First-principles data

* amorphous InGaZnO4, O vacancy (charge +1; the missing O was bonded to 1 In and 3 Zn; nearest metals Zn at 1.9 Å, Zn at 2.1 Å, In at 2.1 Å, Zn at 2.5 Å and Ga at 3.3 Å): HSE06 (remark: not checked against measurements; a learned potential made the glass; it may ionize in a larger cell) energy measured from the midpoint of the two neighbouring charge states' energies (never thermodynamically stable if positive) 0.29 eV